Task: estimate the r2SCAN + SOC result for monoclinic In3Na2RbBr6 in C2/m.
Answer: valence spin splitting 0.00 meV, valence spin splitting coefficient α 0.00 eV Å, conduction spin splitting 0.00 meV and conduction spin splitting coefficient α 0.00 eV Å

Q: What does r2SCAN + SOC give for LiCdScF6 in P-31c?
A: The valence spin splitting is 0.00 meV, the valence spin splitting coefficient α is 0.00 eV Å, the conduction spin splitting is 0.00 meV and the conduction spin splitting coefficient α is 0.00 eV Å.

Task: estimate the r2SCAN + SOC result for tetragonal Cs2SeBr4Cl2 in I4/mmm.
Answer: valence spin splitting 0.00 meV, valence spin splitting coefficient α 0.00 eV Å, conduction spin splitting 0.00 meV and conduction spin splitting coefficient α 0.00 eV Å

Q: What does r2SCAN + SOC give for HgHfGeO5 in C2/c?
A: The valence spin splitting is 0.00 meV, the valence spin splitting coefficient α is 0.00 eV Å, the conduction spin splitting is 0.00 meV and the conduction spin splitting coefficient α is 0.00 eV Å.

Task: estimate the r2SCAN + SOC result for trigonal Sr10As6O24S in P-3.
Answer: valence spin splitting 0.00 meV, valence spin splitting coefficient α 0.00 eV Å, conduction spin splitting 0.00 meV and conduction spin splitting coefficient α 0.00 eV Å

Task: estimate the r2SCAN + SOC result for triclinic C24H12F8I2N6O2 in P-1.
Answer: valence spin splitting 0.00 meV, valence spin splitting coefficient α 0.00 eV Å, conduction spin splitting 0.00 meV and conduction spin splitting coefficient α 0.00 eV Å

Q: What does r2SCAN + SOC give for SrSbS2F in P-1?
A: The valence spin splitting is 0.00 meV, the valence spin splitting coefficient α is 0.00 eV Å, the conduction spin splitting is 0.00 meV and the conduction spin splitting coefficient α is 0.00 eV Å.

Task: estimate the r2SCAN + SOC result for orthorhombic CuAgCs2Br4 in Fddd.
Answer: valence spin splitting 0.00 meV, valence spin splitting coefficient α 0.00 eV Å, conduction spin splitting 0.00 meV and conduction spin splitting coefficient α 0.00 eV Å

Task: estimate the r2SCAN + SOC result for PbAs2O6 in P-31m.
Answer: valence spin splitting 0.00 meV, valence spin splitting coefficient α 0.00 eV Å, conduction spin splitting 0.00 meV and conduction spin splitting coefficient α 0.00 eV Å

Q: What does r2SCAN + SOC give for Ca3PbS4 in Pmmm?
A: The valence spin splitting is 0.00 meV, the valence spin splitting coefficient α is 0.00 eV Å, the conduction spin splitting is 0.00 meV and the conduction spin splitting coefficient α is 0.00 eV Å.

Task: estimate the r2SCAN + SOC result for triclinic ZrAg2BaBr8 in P-1.
Answer: valence spin splitting 0.00 meV, valence spin splitting coefficient α 0.00 eV Å, conduction spin splitting 0.00 meV and conduction spin splitting coefficient α 0.00 eV Å

Q: What does r2SCAN + SOC give for monoclinic C6H13NO4 in P2/c?
A: The valence spin splitting is 0.00 meV, the valence spin splitting coefficient α is 0.00 eV Å, the conduction spin splitting is 0.00 meV and the conduction spin splitting coefficient α is 0.00 eV Å.

Task: estimate the r2SCAN + SOC result for cubic PbCs4Ge3Cl12 in Im-3m.
Answer: valence spin splitting 0.00 meV, valence spin splitting coefficient α 0.00 eV Å, conduction spin splitting 0.00 meV and conduction spin splitting coefficient α 0.00 eV Å

Q: What does r2SCAN + SOC give for FrNa2AsS4 in I-42m?
A: The valence spin splitting is 8 meV, the valence spin splitting coefficient α is 0.08 eV Å and the conduction spin splitting is 0.00 meV.

Task: estimate the r2SCAN + SOC result for triclinic PbK2P2O7 in P-1.
Answer: valence spin splitting 0.00 meV, valence spin splitting coefficient α 0.00 eV Å, conduction spin splitting 0.00 meV and conduction spin splitting coefficient α 0.00 eV Å

Task: estimate the r2SCAN + SOC result for Dion–Jacobson phase Nb3Sr2CsO10.
Answer: valence spin splitting 0.00 meV, valence spin splitting coefficient α 0.00 eV Å, conduction spin splitting 0.00 meV and conduction spin splitting coefficient α 0.00 eV Å

Task: estimate the r2SCAN + SOC result for triclinic Cu2BiKS3 in P-1.
Answer: valence spin splitting 0.00 meV, valence spin splitting coefficient α 0.00 eV Å, conduction spin splitting 0.00 meV and conduction spin splitting coefficient α 0.00 eV Å

Q: What does r2SCAN + SOC give for KLiBeS2 in I-4m2?
A: The valence spin splitting is 0.00 meV and the conduction spin splitting is 0.00 meV.

Task: estimate the r2SCAN + SOC result for Cu2ZrTeSe2 in C2/m.
Answer: valence spin splitting 0.00 meV, valence spin splitting coefficient α 0.00 eV Å, conduction spin splitting 0.00 meV and conduction spin splitting coefficient α 0.00 eV Å

Q: What does r2SCAN + SOC give for tetragonal NbMgLaSrO6 in I-4?
A: The valence spin splitting is 0.00 meV and the conduction spin splitting is 0.00 meV.

Q: What does r2SCAN + SOC give for AlPO4 in P21?
A: The valence spin splitting is 0.00 meV and the conduction spin splitting is 0.00 meV.

Q: What does r2SCAN + SOC give for ZnC2O4N4H6 in Pc?
A: The valence spin splitting is 0.00 meV and the conduction spin splitting is 0.00 meV.

Q: What does r2SCAN + SOC give for LiLuF4 in I41/a?
A: The valence spin splitting is 0.00 meV, the valence spin splitting coefficient α is 0.00 eV Å, the conduction spin splitting is 0.00 meV and the conduction spin splitting coefficient α is 0.00 eV Å.

Q: What does r2SCAN + SOC give for tetragonal Fr2SeBr4 in I4/mmm?
A: The valence spin splitting is 0.00 meV, the valence spin splitting coefficient α is 0.00 eV Å, the conduction spin splitting is 0.00 meV and the conduction spin splitting coefficient α is 0.00 eV Å.